K4ZnNiSe4 [C2/m] | DFT (r2SCAN) (remark: doubtful: the cell and its end members may not have kept one structure) | excess enthalpy over a mechanical mixture of Immm K2NiSe2 and Immm K2ZnSe2 2.008 meV atom⁻¹